Simulation summary

When a 2D form of orthorhombic ordered ScSBr0.5I0.5 [Pmm2] (number of layers: 2) is calculated with HSEsol, the calculated smallest direct gap is 2.734 eV.

When orthorhombic CsO4I [Pnma] is calculated with HSE06 hybrid DFT, the calculated smallest direct gap is 4.822 eV.

When the (11-20) surface of Rb2LiRhBr6 [P-3m1] (14.5 Å film) is calculated with HISS, the calculated smallest direct gap is 3.567 eV.

We ran HSE06 hybrid DFT on the monoclinic YSc4AlN6(100) surface [C2/m] (film 9.5 angstroms in thickness) (remark: doubtful: the cell's symmetry or starting geometry may have kept it from a lower structure) and found that its calculated smallest direct gap is 1.599 eV.

In experiments on bulk Cu2O (Pn-3m), the band gap is 2.1 eV (298 K). We ran HSE06 hybrid DFT on the (101) surface plane of tetragonal Cu2O (copper(I) oxide) [P4_32_12] (film 7.0 angstroms in thickness) (remark: doubtful: the cells may differ in a second way, such as a distortion that only some of them made, so their differences needn't come from the stated change) and found that its calculated smallest direct gap is 1.915 eV.

We ran HISS+SOC on LaVO4 [I41/a] and found that its calculated smallest direct gap is 5.636 eV.

We ran HSE06 hybrid DFT on the tetragonal K3InBr4(100) surface [I4/mmm] (film 6.5 angstroms in thickness) and found that its calculated smallest direct gap is 3.909 eV.

When rhombohedral CdAlSbSe [R3m] is calculated with HSE06 hybrid DFT, the calculated smallest direct gap is 1.230 eV and the hole mass (harmonic mean over directions) is 0.215 m_e.

We ran DFT (PBEsol) on the (100) surface of FrAuSe [Cmcm] (7.3 Å film) and found that its calculated smallest direct gap is 1.678 eV.

We ran HISS+SOC on the monoclinic HgGeSe(100) surface [P2_1/m] (film 3.9 angstroms in thickness) and found that its calculated smallest direct gap is 1.919 eV.

When rhombohedral MgS2C2O6F6 [R-3] is calculated with HSE06+D3, the calculated smallest direct gap is 9.075 eV.

When the trigonal Ca2PbBr6(10-10) surface [P-31m] (film 18.9 angstroms in thickness) is calculated with HSE06 hybrid DFT, the calculated smallest direct gap is 4.561 eV.

When the orthorhombic ordered InSe0.5S0.5(110) surface [Pmn2_1] (film 7.6 angstroms in thickness) is calculated with revTPSS, the calculated smallest direct gap is 0.988 eV.

We ran r2SCAN+D4 on hexagonal KInO2 [P6_3/mmc] and found that its calculated smallest direct gap is 2.972 eV.

We ran DFT (PBEsol) on the (100) surface of MgTl2SiTe4 [I-42m] (8.3 Å film) and found that its calculated smallest direct gap is 1.044 eV.

When rhombohedral Na2Li2SrP2 [R-3m] is calculated with HSE06 hybrid DFT, the calculated smallest direct gap is 1.896 eV.